First-principles data

crystal, symmetry, case, method, "rigid separation energy (rigidly separated, far apart) [J/m²]"
cubic cobalt disilicide, "Fm-3m, cubic", "cleavage along a (111) plane doped with Ti at Co sites, fluorite-type structure, 2.05 Ti per nm² or 1 per 4 primitive cells of the plane, neutral cell, cut between atomic planes 1.53 Å apart, with Si outermost on both sides", r2SCAN, 3.259